Computed values

Task: estimate the PBE result for ordered Sc0.5Al0.5N (P3m1, trigonal).
Answer: lowest q = 0 optical phonon frequency ν_opt (minus sign if imaginary) 202.0 1/cm, orientationally averaged electronic relative permittivity εr,∞ 5.878, n_avg (long-wavelength limit, mean over directions) 2.424 and signed birefringence (nε − nω) -0.008